At the PET-OMAD-S+D3(BJ) (machine-learned potential) level, MgScSe2I (I-4m2) (under 4.5 GPa pressure) shows a lowest optical phonon frequency at Γ (imaginary shown as negative) of -39.99 cm-1.
At the MACE-MPA-0+D3(BJ) (machine-learned potential) level, CsLiNb2O6 (R3) shows a lowest optical phonon frequency at Γ (imaginary shown as negative) of 54.20 cm-1.
According to GGA-PBE, CoGa2 (P4/mmm) (at the lattice parameters of AgGa2) has a lowest optical phonon frequency at Γ (imaginary shown as negative) of 85.37 cm-1.
According to MACE-MPA-0 (machine-learned potential), IrNi2CuAl2 (P-4m2) has a lowest optical phonon frequency at Γ (imaginary shown as negative) of -52.34 cm-1.
At the PET-OMAD-S (machine-learned potential) level, PtZnSeTe (P4/mmm) shows a lowest optical phonon frequency at Γ (imaginary shown as negative) of -52.35 cm-1.
According to MACE-MPA-0 (machine-learned potential), CaZn3O4 (Amm2) has a lowest optical phonon frequency at Γ (imaginary shown as negative) of 50.87 cm-1.
At the SevenNet-l3i5 (machine-learned potential) level, CoCu (R-3m) shows a lowest optical phonon frequency at Γ (imaginary shown as negative) of 119.8 cm-1.
At the SevenNet-l3i5 (machine-learned potential) level, MgZnTe2 (R3m) shows a lowest optical phonon frequency at Γ (imaginary shown as negative) of 39.27 cm-1.
According to GGA-PBEsol, CuAu-ordered GaAlAs2 (P-4m2) has a lowest optical phonon frequency at Γ (imaginary shown as negative) of 83.25 cm-1.
At the MACE-MPA-0 (machine-learned potential) level, Li2SrTa2Se7 (I4/mmm) shows a lowest optical phonon frequency at Γ (imaginary shown as negative) of -71.50 cm-1.
According to MACE-MPA-0 (machine-learned potential), Na2CdGeO4 (Pmm2) has a lowest optical phonon frequency at Γ (imaginary shown as negative) of -327.8 cm-1.
At the PET-MAD-S 1.6 (machine-learned potential) level, AuTlTe2 (I-4m2) shows a lowest optical phonon frequency at Γ (imaginary shown as negative) of 29.59 cm-1.